Crystal  Space group  System  Theory  Remark  ²⁵Mg nuclear quadrupole coupling constant [MHz]  N↑ − N↓ in the atom's Voronoi cell [electrons]
magnesia  Fm3̄m, No. 225  nearest-neighbor Sc(Mg)–Ga(Mg) pair, charge +1, spin 1/2, about C2v symmetry, nucleus: Mg with 6 O at 2.08 to 2.11 Å, 4.13 Å from the atom with the most spin, mean of 2 alike  DD-PBE0 on HSE06 geometries  this charge is never the stable one  0.59  0.006